{"compound": "pristine (-111) facet of m-HfO2", "system": "intact adsorbed SiMe3(NHSiMe3), coverage 0.76 per nm²", "method": "r2SCAN on r2SCAN+rVV10 geometries", "remark": "at best metastable, as a reacted form is lower", "ΔE_vac relative to the adsorbate-free surface [eV]": -0.99}
{"compound": "amorphous Si3N4 with 4.3 NH2 and 4.3 NH per nm²", "system": "reacted HBr (split into Br (with no bond to the surface) and H (on N)), coverage 0.86 per nm²", "method": "r2SCAN on r2SCAN+rVV10 geometries", "remark": "one small patch, and a learned potential made the glass; the surface is metastable, as it has a lower form; other products may be lower", "ΔE_vac relative to the adsorbate-free surface [eV]": 1.41}